Calculated properties

rhombohedral Zr2WMo3 (space group R-3m, no. 166) | DFT (PBEsol) | electrical resistivity at 300 K: 12.3 μΩ-cm
orthorhombic TaNbP2 (space group Pmm2, no. 25), -0.75% (010) biaxial strain | optPBE-vdW | mean atomic volume: 16.0 Å³/atom